Simulation summary

OFR2 gives Ru5Pt (P-6m2) a density of states within about 0.2 eV of the Fermi level of 0.925 states/eV per atom.

optB88-vdW gives Bi3CuLa5 (P63/mcm) a density of states within about 0.4 eV of the Fermi level of 0.968 states/eV per atom.

LDA gives arsenic at a substitutional site in Ir (I4/mmm) (site fraction 1/36) (remark: doubtful: it includes the strain energy of another functional's geometry) a substitution energy of 1.3 eV.

LDA predicts that antimony replacing platinum in PtZnSr3O6 (R-3c) (site fraction 1/4) has a calculated widest gap near the Fermi level of 2.361 eV and a calculated gap between filled and empty levels of 0.000 eV.

r²SCAN gives Zr substituting for Hf in Hf2AsP (R-3m) (1 in 32) a density of states within about 0.4 eV of the Fermi level of 0.393 states/eV per atom.

GGA-PBEsol predicts that Mn4MoV5 (P4/mmm) has a bulk modulus of 258 GPa.

GAM predicts that the (110) surface of Ti8C3N2 (C2/m) (5.1 Å thick) has a density of states within about 0.2 eV of the Fermi level of 1.126 states/eV per atom.

HSE06 predicts that Hf2Co2Zn (Immm) has a calculated band gap of 0.0 eV.

r²SCAN+rVV10 predicts that CoLi17O18 (R3m) (large pair separation) has a net spin moment of the cell of 10 μB and a largest spin moment on one atom of 3.023 μB.

HSE12s gives the (100) surface of VBaAs2O8 (C2/m) (4.1 Å thick) a magnetic moment of 0.1 μB/atom.

LDA gives Hf3Te2 (I4/mmm) a density of states within about 0.4 eV of the Fermi level of 0.633 states/eV per atom.

r²SCAN predicts that W3NbTa3 (Amm2) has a density of 16.54 g/cm³, a mean distance to the nearest neighbour of 2.778 Å, a lattice constant a of 4.558 Å, a lattice constant b of 4.559 Å, a lattice constant c of 22.94 Å and a mean distance from Ta to its 14 nearest neighbours of 3.004 Å.